{"formula": "MnIr2", "sg": "Cmmm", "case": "+3.6% uniaxial strain along [010], other dimensions held", "xc": "DFT (r2SCAN)", "average distance from each atom to its closest neighbor [angstrom]": 2.680, "longest Ir bond length in the first coordination shell [angstrom]": 2.809}
{"formula": "orthorhombic BaCdF4", "sg": "Cmcm", "case": "on the lattice of BaMgF4", "xc": "DFT (r2SCAN)", "average distance from each atom to its closest neighbor [angstrom]": 2.210, "average distance from the Cd site to its 6 nearest neighbors [angstrom]": 2.147}
{"formula": "rhombohedral GaIn4P2Sb3", "sg": "R3m", "case": "+2.4% biaxial strain in the (0001) plane, other dimensions held", "xc": "DFT (r2SCAN)", "average distance from each atom to its closest neighbor [angstrom]": 2.671, "shortest center-to-vertex distance in the P coordination polyhedron [angstrom]": 2.575, "longest P bond length in the first coordination shell [angstrom]": 2.700}
{"formula": "CuMn2As2O8", "sg": "P-1", "case": "on the lattice of CuZn2As2O8", "xc": "DFT (r2SCAN)", "average distance from each atom to its closest neighbor [angstrom]": 1.757, "average distance from the Mn site to its 5 nearest neighbors [angstrom]": 2.096}
{"formula": "orthorhombic H4KPd2Rb3", "sg": "Amm2", "case": "-2.4% uniaxial strain along [010], other dimensions held", "xc": "hybrid DFT (HSE06)", "average distance from each atom to its closest neighbor [angstrom]": 2.196, "shortest center-to-vertex distance in the Pd coordination polyhedron [angstrom]": 1.690, "longest Pd bond length in the first coordination shell [angstrom]": 1.710}
{"formula": "monoclinic Ag2Cu3", "sg": "C2/m", "case": "on the lattice of Pd2Cu3", "xc": "DFT (r2SCAN)", "average distance from each atom to its closest neighbor [angstrom]": 2.564, "average distance from the Ag site to its 12 nearest neighbors [angstrom]": 2.646}
{"formula": "orthorhombic O6PbSrTi2", "sg": "Pmm2", "case": "on the lattice of CaPbTi2O6", "xc": "hybrid DFT (HSE06)", "average distance from each atom to its closest neighbor [angstrom]": 1.969, "average distance from the Sr site to its 8 nearest neighbors [angstrom]": 2.594}
{"formula": "orthorhombic CaCdMg2O4", "sg": "Cmmm", "case": "+3% biaxial strain in the (001) plane, other dimensions held", "xc": "DFT (r2SCAN)", "average distance from each atom to its closest neighbor [angstrom]": 2.300, "shortest center-to-vertex distance in the Mg coordination polyhedron [angstrom]": 2.302, "longest Mg bond length in the first coordination shell [angstrom]": 2.337}
{"formula": "cubic AsIrZr", "sg": "F-43m", "case": "on the lattice of TiIrAs", "xc": "DFT (r2SCAN)", "average distance from each atom to its closest neighbor [angstrom]": 2.557, "average distance from the Zr site to its 4 nearest neighbors [angstrom]": 2.557}
{"formula": "cubic gold (Au)", "sg": "Im-3m", "xc": "DFT (r2SCAN)", "average distance from each atom to its closest neighbor [angstrom]": 2.836, "cell length a [angstrom]": 3.275, "average distance from the Au site to its 8 nearest neighbors [angstrom]": 2.836}
{"formula": "orthorhombic CHf2N3Nb2", "sg": "Pmmm", "case": "on the lattice of Hf2Zr2CN3", "xc": "DFT (PBEsol)", "average distance from each atom to its closest neighbor [angstrom]": 2.246, "average distance from the Nb site to its 6 nearest neighbors [angstrom]": 2.278}
{"formula": "monoclinic F6SeSr", "sg": "C2/m", "xc": "DFT (PBEsol)", "average distance from each atom to its closest neighbor [angstrom]": 1.999, "unit-cell edge length b [angstrom]": 6.129, "angle between the a and c axes of the conventional cell [deg]": 125.1, "average distance from the Se site to its 6 nearest neighbors [angstrom]": 1.941}